formula, symmetry, system, method, remark, result
Al4SiO8, C2/m, "Cl on O's site, site 4i at 0.36 0 0.54", r²SCAN with HSE06 band edges, -, unpaired electrons (charge +1) 0.00; unpaired electrons (charge 0) 1; unpaired electrons (charge -1) 0.00
InIr2Nb2Sb, I-42d, "(001) surface plane, terminated by half a layer of Ir over Nb2InSb, from the bulk band edges", HSE06, -, ionization energy 4.67 eV
NaS2, I-42d, "(112) surface, ending in half a plane of Na over Na and S", r2SCAN, -, mean surface energy 0.28 J/m²; filled surface states above valence top 0.29 eV; mean tensile surface stress averaged over directions 0.0 N/m
Mg3TeO6, R-3, "Te vacancy, site 3b at 0 0 0.5, in the growth that favours it most", r²SCAN with HSE06 band edges, -, formation energy with Fermi level at valence band top (charge +4) 4.15 eV; formation energy with Fermi level at valence band top (charge +3) 4.20 eV; formation energy with Fermi level at valence band top (charge +2) 5.57 eV; formation energy with Fermi level at valence band top (charge +1) 7.71 eV; formation energy with Fermi level at valence band top (charge -1) 12.27 eV; formation energy with Fermi level at valence band top (charge -3) 18.12 eV
wurtzite gallium nitride, P63mc, complex formed by a gallium monovacancy and a magnesium substitutional on gallium, HSE06, Mg_Ga–v_Ga(+2) can rearrange into a lower defect; the host may rearrange around Mg_Ga–v_Ga(+2); Mg_Ga–v_Ga can rearrange into a lower defect, binding energy (positive if they attract) (Mg_Ga(0) + v_Ga(+1) + h⁺ → Mg_Ga–v_Ga(+2)) 1.93 eV
La2MgPt2Zn3, Cm, "(001) surface, ending in half a plane of Zn over LaPt", r2SCAN, -, work function 3.63 eV
K6Si2O7, P21/c, "chlorine substitutional on oxygen, 4e Wyckoff site, (x, y, z) = (0.43, 0.66, 0.63)", HSE06, -, transition level above valence band (+1/0) 4.23 eV; transition level below conduction band (+1/0) 1.02 eV; transition level above valence band (0/-1) 4.36 eV; transition level below conduction band (0/-1) 0.89 eV
cubic yttria, -, complex formed by a silicon substitutional on yttrium and a calcium substitutional on yttrium, HSE06, the host may rearrange around Ca_Y–Si_Y(+2); the host may rearrange around Ca_Y(+1), binding energy (positive if they attract) (Fermi level at the host's own trapped hole's level) 0.66 eV